Calculated properties

With DFT (PBEsol), we obtain for Ag3Au [No. 187] a density of states within about 0.4 eV of the Fermi level of 0.309 states/eV per atom.
With WC, we obtain for a (010) film of Cu2Ni (about 11 Å thick, with Fe for the outermost Cu) a work function of 4.4 eV.
With DFT (PBE), we obtain for a (110) slab of Fe2AlSi [No. 225] (5.9 Å film) (remark: doubtful) a work function of 4.8 eV.
With HSE06@PBE, we obtain for a (110) slab of zinc-blende SiGe (7.9 Å film, hydrogen-capped) a theoretical smallest direct gap of 1.849 eV.